At the DD-r²SCAN level, lutetium at the hafnium position adjacent to indium at the hafnium position in baddeleyite-type hafnium oxide (net magnetization 0 μB (q = 0), 1 μB (q = -1)) (remark: one charge is never the lowest (negative U)) shows an offset ΔQ of the potential energy curve minima for charge states 0 and -1 of 6.36 amu^½ Å and a maximum atomic displacement between charge states 0 and -1 of 1.00 Å.
According to r²SCAN, iridium at the aluminum position in 2H-aluminum nitride (net magnetization 3 μB (q = -1), 2 μB (q = -2)) has an offset ΔQ of the potential energy curve minima for charge states -1 and -2 of 5.08 amu^½ Å and a maximum atomic displacement between charge states -1 and -2 of 0.34 Å.
At the DD-r²SCAN level, Al on Si's site next to interstitial H in beta-Si3N4 [P63/m] (net spin 1 μB at charge -1 and 0 μB at charge -2) (remark: one charge is never the lowest (negative U); it has rearranged away from the named sites; the pair isn't bound at some charges) shows an offset ΔQ of the potential energy curve minima for charge states -1 and -2 of 2.93 amu^½ Å and a maximum atomic displacement between charge states -1 and -2 of 0.81 Å.
According to HISS, Ge on Si's site next to Pt on Si's site in diamond cubic Si [Fd-3m] (net spin 0 μB at charge 0 and 1 μB at charge -1) (remark: the spin is unsure; the pair isn't bound at some charges) has an offset ΔQ of the potential energy curve minima for charge states 0 and -1 of 3.12 amu^½ Å and a maximum atomic displacement between charge states 0 and -1 of 0.19 Å.